DFT results

## monoclinic (P21/c) ZrO2, clamped to the polar phase's (011) plane at -2% biaxial strain, in its own lowest orientation
r²SCAN+rVV10 results
mean Born effective charge of Zr: 5.32 e
mean Born effective charge of O: -2.66 e